First-principles data

When NiH2I2 (space group C2/m, no. 12) is calculated with r2SCAN+U+rVV10, the magnetic moment is 0.0 μB/atom.

When Ga3Pd2NiSc3 (space group P-62m, no. 189) is calculated with DFT (r2SCAN), the nearest neighbours (Ni–Ga) is 2.48 Å, the nearest neighbours (Pd–Ga) is 2.71 Å and the nearest neighbours (Sc–Pd) is 2.76 Å.

When RuCuP (space group Pmn21) is calculated with DFT (r2SCAN), the electrons per atom (filled shells, Ru 4d) is 7.3, the band centre from the Fermi level (filled shells, Ru 4d) is -2.99 eV, the electrons per atom (filled shells, Cu 3d) is 9.7, the band centre from the Fermi level (filled shells, Cu 3d) is -3.26 eV, the electrons per atom (filled shells, P 3p) is 3.6 and the band centre from the Fermi level (filled shells, P 3p) is -5.37 eV.

When Mg6Bi3Sb (space group Cmc21) is calculated with r2SCAN+rVV10, the hydrostatic bulk modulus is 33.9 GPa.

When Pd5FeSe (space group P4/mmm, no. 123) is calculated with DFT (r2SCAN), the field gradient Vzz (Fe) is 3.72 ×10²¹ V/m², the field gradient's asymmetry (Fe) is 0.00, the field gradient Vzz (Se) is 3.42 ×10²¹ V/m² and the field gradient's asymmetry (Se) is 0.00.

We ran DFT (r2SCAN) on Pd2YCa (space group Fm-3m, no. 225) and found that its interband ε2 (0.5 eV) is 6.5, its interband ε2 (0.75 eV) is 11, its interband ε2 (1 eV) is 28, its interband ε2 (1.25 eV) is 23, its interband ε2 (1.5 eV) is 17 and its interband ε2 (2 eV) is 6.8.

When Cu2GeS3 (Cc) is measured, the density is 4.36 g/cm³. We ran DFT (r2SCAN) on monoclinic Cu2GeS3 and found that its shear modulus is 37.0 GPa, its Young's modulus is 96.5 GPa, its Poisson ratio is 0.30, its density is 4.48 g/cm³, its hydrostatic bulk modulus is 82.1 GPa and its universal anisotropy index is 0.80.

When AuOF (space group R-3, no. 148) is calculated with DFT (r2SCAN), the electrons per atom (filled shells, Au 5d) is 8.7, the band centre from the valence band top (filled shells, Au 5d) is -3.20 eV, the electrons per atom (filled shells, O 2p) is 4.8, the band centre from the valence band top (filled shells, O 2p) is -3.66 eV, the electrons per atom (filled shells, F 2p) is 5.6 and the band centre from the valence band top (filled shells, F 2p) is -2.28 eV.